Simulation summary

At the r²SCAN level, Sr₂Pd₂Al (#43) shows a density of 5.59 g/cm³, an energy above competing phases of -23 meV/atom, a cohesive energy of 3.76 eV/atom and a states at Fermi level of 0.54 per eV per atom.

At the r2SCAN+rVV10 level, NaHoCl₄ (#2) shows a density of 3.79 g/cm³ and an energy above competing phases of -7 meV/atom.

At the r²SCAN level, FeRu₄Si₅ (#166) shows a density of 8.31 g/cm³, an energy above competing phases of 46 meV/atom, a cohesive energy of 5.86 eV/atom and a states at Fermi level of 0.12 per eV per atom.

According to r2SCAN+rVV10, BiSF (#166) has a density of 6.62 g/cm³, an energy above competing phases of 80 meV/atom and a cohesive energy of 3.53 eV/atom.

According to r2SCAN+rVV10, K₃Sb (#194) has a density of 2.36 g/cm³, an energy above competing phases of -67 meV/atom and a cohesive energy of 1.94 eV/atom. When K3Sb (P63/mmc) is measured, the density is 2.35 g/cm³ (hexagonal, calculated from crystal structure).

At the GGA-PBE level, Mg3Pd (P63/mmc) shows a density of 3.76 g/cm³, an energy above competing phases of 19 meV/atom, a cohesive energy of 2.46 eV/atom and a states at Fermi level of 0.48 per eV per atom.

According to r²SCAN, Li₂CdCl₄ (#65) has a density of 3.06 g/cm³, an energy above competing phases of 15 meV/atom and a cohesive energy of 3.10 eV/atom.

According to r²SCAN, RbTl(BF₄)₂ (#166) has a density of 4.10 g/cm³, an energy above competing phases of 11 meV/atom and a cohesive energy of 4.89 eV/atom.

At the r²SCAN level, GdBO₃ (#62) shows a density of 6.47 g/cm³, an energy above competing phases of 36 meV/atom and a cohesive energy of 7.02 eV/atom.

According to GGA-PBE, hcp Lu has a density of 9.99 g/cm³, an energy above competing phases of 0 meV/atom, a cohesive energy of 4.17 eV/atom and a states at Fermi level of 1.71 per eV per atom. When Lu (P63/mmc) is measured, the density is 9.74 g/cm³ (hexagonal close packed, 293 K) and the cohesive energy is 102.25 kcal/mol (298 K, heat of sublimation at 25 C).

According to r²SCAN, NbRuAs (#62) has a density of 9.72 g/cm³, an energy above competing phases of 42 meV/atom, a cohesive energy of 5.75 eV/atom and a states at Fermi level of 0.24 per eV per atom.

According to r2SCAN+rVV10, KNa₂CuO₂ (#107) has a density of 3.03 g/cm³, an energy above competing phases of 6 meV/atom and a cohesive energy of 3.42 eV/atom.

According to r²SCAN, Zn₃In₂O₆ (#160) has a density of 6.19 g/cm³, an energy above competing phases of 84 meV/atom and a cohesive energy of 4.04 eV/atom.

According to r²SCAN, ReP₂ (#12) has a density of 9.50 g/cm³ and a states at Fermi level of 0.158 per eV per atom. In the lab, ReP2 (cubic) shows a density of 8.83 g/cm³.

According to r²SCAN, corderoite (Hg3S2Cl2) (I213) has a density of 6.60 g/cm³, an energy above competing phases of -64 meV/atom and a cohesive energy of 1.96 eV/atom. As measured, it has a density of 6.827 g/cm³ (corderoite, from X-ray cell).

According to r²SCAN, Pt₆Sn₂P (#189) has a density of 16.13 g/cm³, an energy above competing phases of 171 meV/atom, a cohesive energy of 5.19 eV/atom and a states at Fermi level of 0.22 per eV per atom.

At the r²SCAN level, AcAuAl (#62) shows a density of 9.95 g/cm³, an energy above competing phases of 63 meV/atom, a cohesive energy of 4.22 eV/atom and a states at Fermi level of 0.79 per eV per atom.

At the r²SCAN level, alpha-WB (I41/amd) shows a density of 15.58 g/cm³, an energy above competing phases of -59 meV/atom and a states at Fermi level of 0.29 per eV per atom. As measured, WB (I41/amd) has a density of 15.5 g/cm³ (tetragonal).

According to r²SCAN, cubic Ti₂C has a density of 4.47 g/cm³, an energy above competing phases of 5 meV/atom, a cohesive energy of 6.41 eV/atom and a states at Fermi level of 0.38 per eV per atom.

According to GGA-PBE, Cu₂ZrGeS₄ (#6) has a density of 4.62 g/cm³, an energy above competing phases of 26 meV/atom and a cohesive energy of 4.39 eV/atom.

At the r2SCAN+rVV10 level, Tl2Pb3Cl12 (P-3) shows a density of 5.00 g/cm³, an energy above competing phases of 59 meV/atom and a cohesive energy of 2.91 eV/atom.

According to r²SCAN, Sr₃H₄(BH₄)₂ (#71) has a density of 2.67 g/cm³, an energy above competing phases of 6 meV/atom and a cohesive energy of 3.20 eV/atom.

According to r²SCAN, byströmite (MgSb₂O₆) has a density of 5.99 g/cm³, an energy above competing phases of -139 meV/atom and a cohesive energy of 4.60 eV/atom. In the lab, MgSb2O6 (P42/mnm) shows a density of 5.7 g/cm³ (bystromite).

According to r²SCAN, YIrSn (#189) has a density of 10.49 g/cm³, an energy above competing phases of -75 meV/atom, a cohesive energy of 5.74 eV/atom and a states at Fermi level of 0.79 per eV per atom.